The O atom (of those within 4 Å) whose 1s level changes most at an O vacancy (charge +2) in low-density amorphous InGaZnO4 (5.24 g/cm³) was studied in HSE06 on r²SCAN geometries (remark: such values missed their lab check; a learned potential made the glass; some sites aren't minima in HSE06; most sites include a lasting rearrangement of the glass), where its mean absolute ¹⁷O NQCC (C_Q) of 32 oxygen sites equals 4.58 MHz, its 32-site minimum of the magnitude of C_Q = eQV_zz/h for O-17 equals 1.95 MHz, its largest absolute ¹⁷O NQCC (C_Q) of 32 oxygen sites equals 7.33 MHz, its 1σ variation over 32 sites in the unsigned ¹⁷O NMR quadrupolar coupling C_Q equals 1.54 MHz, its ¹⁷O C_Q magnitude (mean of the 3 sites with 1 Ga and 2 Zn neighbors) equals 5.71 MHz and its size of the quadrupole coupling C_Q of ¹⁷O (mean over the 3 sites where it's bonded to 2 In, 1 Ga and 1 Zn) equals 2.90 MHz.
Within HSE06 on r²SCAN geometries, a hydroxyl's O at interstitial H (charge -1; with two electrons trapped on metals) in amorphous In-Ga-Zn oxide (In:Ga:Zn = 5:1:6) (remark: such values missed their lab check; a learned potential made the glass; most sites may ionize in a larger cell; some sites aren't minima in HSE06; most sites include a lasting rearrangement of the glass; most sites are probably less stable than at charge +1) is found to have a ¹⁷O C_Q magnitude (mean of the 4 sites with 1 In and 2 Zn neighbors) of 5.16 MHz.
Within LAK on r²SCAN geometries, a hydroxyl's O at an O vacancy holding two H (charge +2) in In-Ga-Zn oxide (amorphous, 4:2:3 metal atomic ratio) (remark: such values missed their lab check; a learned potential made the glass) is found to have a mean absolute ¹⁷O NQCC (C_Q) of 6 oxygen sites of 5.47 MHz, a 6-site minimum of the magnitude of C_Q = eQV_zz/h for O-17 of 2.73 MHz, a largest absolute ¹⁷O NQCC (C_Q) of 6 oxygen sites of 6.85 MHz and a 1σ variation over 6 sites in the unsigned ¹⁷O NMR quadrupolar coupling C_Q of 1.57 MHz.